Simulation summary

Calculations on ScRhPt₂ (#12) with MACE-MPA-0 (machine-learned potential) yield a mean atomic volume of 16 Å^3/atom.

With r2SCAN, we obtain for La replacing Ba in BaAg₂Sb₂ (#67) (on 1 of 6 sublattice sites) a length of lattice vector a of 6.788 Å, a b-axis length of 6.776 Å, a unit-cell edge length c of 11.74 Å, a mean dopant–neighbour distance over the 16 closest atoms of 3.695 Å and a relative change in volume per atom of -1.228 %.

With r2SCAN, we obtain for As replacing Co in full-Heusler MnCo₂Ge (doped with 12.5% arsenic) a length of lattice vector a of 5.822 Å, a mean dopant–neighbour distance over the 8 closest atoms of 2.614 Å and a relative change in volume per atom of 7.398 %.

Calculations on the (100) surface of KPdH (Cmcm) (13.6 Å film) with r2SCAN+SOC yield an ionisation energy of 3.2 eV.

Calculations on In substituting for Mg in MgGeP2 (I-42d) (1 in 10) with AM05 yield a calculated max. energy gap near EF of 1.442 eV and a calculated occupied-unoccupied gap of 0.000 eV. Experiment gives undoped MgGeP2 (sphalerite, F-43m) a band gap of 2.0 eV.

Calculations on AlGa₃N₂PSb (#44) with HSE06 yield a calculated E_gap of 0.0 eV.

With optB86b-vdW, we obtain for VMoSb₄ (#8) a mean density of states in a window of roughly ±0.4 eV centred on EF of 0.543 states/eV per atom.

Calculations on WMoCr (#129) with PBEsol yield a bulk modulus of 289 GPa.

With LDA, we obtain for the YScAgCu(110) surface (#216) (9.7-Å-thick slab) a mean density of states in a window of roughly ±0.2 eV centred on EF of 0.943 states/eV per atom.

Calculations on CuMo₇N₈ (#156) (closely spaced dopants) with SevenNet-l3i5 (machine-learned potential) yield a pair interaction energy E_int (negative values indicate attraction) of 0.454 eV.

With LDA, we obtain for the In₄SbSe₃(100) surface (#139) (11.8-Å-thick slab) a mean density of states in a window of roughly ±0.2 eV centred on EF of 0.342 states/eV per atom.

With PBEsol, we obtain for the (100) surface of Ir3Zn (Imm2) (4.1 Å film) a surface energy σ of 2.9 J/m2.

Calculations on a (101) surface slab of Mg₃RhAg₂ (roughly 9 angstroms thick, using the ordered phase's crystallographic axes, outermost silver atoms replaced by gold) with MGGAC yield a work function of 4.0 eV.

Calculations on the In₂GaTe₂Se(100) surface (#44) (4.2-Å-thick slab) with HSE06 (remark: doubtful: it includes the strain energy of another functional's geometry) yield a surface energy σ of 0.2 J/m2.

With r2SCAN+D3(BJ)-ATM, we obtain for CuAgIrBr₆ (#146) (remark: doubtful: it includes the strain energy of another functional's geometry) a ΔH_mix relative to Ag₂IrBr₆ (R3̄) and Cu₂IrBr₆ (R3̄) of -0.221 meV atom⁻¹.

Calculations on the neutral Sb vacancy in Sc₄SbS₂ (#11) (supercell size: 28 atoms, reference: pure elements) with optB88-vdW (remark: doubtful: it includes the strain energy of another functional's geometry) yield a ΔEf of 3.3 eV.